Q: What does SevenNet-0 (machine-learned potential) give for trigonal NiPtSb2 in P-3m1?
A: The bulk modulus is 123 GPa.

Q: What does PBEsol give for trigonal PbMgSnS3 in P3m1?
A: The bulk modulus is 65 GPa.

Q: What does MACE-MPA-0 (machine-learned potential) give for tetragonal PtAu2Zn in P4/mmm?
A: The bulk modulus is 154 GPa.

Task: estimate the PBEsol result for trigonal MoNi2P2 in P-3m1.
Answer: bulk modulus 214 GPa

Task: estimate the HSE06 result for LaYSe4 in C2/m.
Answer: bulk modulus 58 GPa

Task: estimate the MACE-MPA-0+D3(BJ) (machine-learned potential) result for rhombohedral Mg4S5O3 in R3.
Answer: bulk modulus 77 GPa

Q: What does PBEsol give for W4Nb3 in I4/mmm?
A: The bulk modulus is 260 GPa.

Q: What does PBEsol give for Ta2Mn3Be in R-3m?
A: The bulk modulus is 255 GPa.

Q: What does r2SCAN give for orthorhombic CdSnAsSb in I212121?
A: The bulk modulus is 48 GPa.

Q: What does PET-OMAD-S (machine-learned potential) give for monoclinic NbTa2VC2 in Pm?
A: The bulk modulus is 217 GPa.

Task: estimate the SevenNet-l3i5 (machine-learned potential) result for TaPt in P4/mmm.
Answer: bulk modulus 230 GPa

Q: What does r2SCAN give for hexagonal MgMoN2 in P63/mmc (3 GPa)?
A: The bulk modulus is 279 GPa.

Q: What does HSE06 give for trigonal Ti2RhAl3 in P3m1?
A: The bulk modulus is 117 GPa.

Task: estimate the AM05 result for hexagonal ZnMoN2 in P63/mmc.
Answer: bulk modulus 277 GPa

Q: What does PET-MAD-S 1.6 (machine-learned potential) give for monoclinic Ca3YAu4Li4 in Cm?
A: The bulk modulus is 38 GPa.

Task: estimate the PBEsol result for tetragonal Sr2Ni2GaGe in P4mm.
Answer: bulk modulus 37 GPa